First-principles data

## CdSnF6 [Fm-3m]
DFT (PBEsol) results
ΔE_f: -2.37 eV atom⁻¹

## hexagonal Ba3B2Hf3O12 [No. 189]
DFT (PBEsol) results
remark: doubtful: two programs disagree under PBEsol
ΔE_f: -3.20 eV atom⁻¹

## tetragonal AlKS2 [No. 122]
r2SCAN+rVV10 results
ΔE_f: -1.53 eV atom⁻¹

## Cs2MgI2Br2 [I4/mmm]
DFT (PBEsol) results
ΔE_f: -1.70 eV atom⁻¹

## tetragonal SnHgAg2Se4 [No. 121]
optB86b-vdW results
ΔE_f: -0.17 eV atom⁻¹

## cubic SnAu3NaTe4 [No. 215]
DFT (PBEsol) results
ΔE_f: 0.03 eV atom⁻¹

## tetragonal HfZr2GeO8 [No. 82]
LAK results
remark: doubtful: it includes the strain energy of another functional's geometry
ΔE_f: -3.38 eV atom⁻¹

## hexagonal NaCsTe [No. 187]
DFT (PBEsol) results
ΔE_f: -0.94 eV atom⁻¹

## rhombohedral Ag4BaAs2 [No. 166]
OFR2 results
ΔE_f: -0.37 eV atom⁻¹

## LaSeO3Cl [P21/m]
DFT (r2SCAN) results
ΔE_f: -2.19 eV atom⁻¹

## rhombohedral CsPS2 [No. 166]
DFT (PBEsol) results
ΔE_f: -0.42 eV atom⁻¹

## trigonal AlHgSF [No. 156]
DFT-LDA results
ΔE_f: -1.51 eV atom⁻¹

## TiGa [Cmcm]
hybrid DFT (HSE06) results
ΔE_f: -0.48 eV atom⁻¹

## monoclinic Ru6AlNb2Ti3 [No. 12]
BLYP results
remark: doubtful: it includes the strain energy of another functional's geometry
ΔE_f: -0.61 eV atom⁻¹

## Tl2AlGaS4 [I-42m]
rMS-RPBEl results
ΔE_f: -0.65 eV atom⁻¹

## tetragonal Ta4Ti4Se3S [No. 107]
r2SCAN+D3(BJ)-ATM results
ΔE_f: -0.92 eV atom⁻¹

## rhombohedral Ga4HgSb4Te [No. 160]
DFT (r2SCAN) results
ΔE_f: -0.21 eV atom⁻¹

## TaNb2Si2 [P4/mbm]
SOGGA11 results
ΔE_f: -0.57 eV atom⁻¹

## TaAu [P4/mmm], 3 + 3 superlattice
SCAN results
ΔE_f: -0.18 eV atom⁻¹

## cubic SnAu [No. 225]
DFT (PBEsol) results
ΔE_f: -0.14 eV atom⁻¹
lab value: SnAu (hexagonal, P63/mmc): formation enthalpy -30.5 kJ/mol (298 K)

## orthorhombic NbTi2HfN4 [No. 25]
DFT (PBEsol) results
ΔE_f: -1.68 eV atom⁻¹

## monoclinic AlInSe2 [No. 9]
PET-OMAD-S (machine-learned potential) results
ΔE_f: -0.59 eV atom⁻¹

## rhombohedral AuRbF6 [No. 148]
DFT (PBEsol) results
ΔE_f: -1.56 eV atom⁻¹

## tetragonal Au2Zr8InMg [No. 139]
DFT (r2SCAN) results
ΔE_f: -0.31 eV atom⁻¹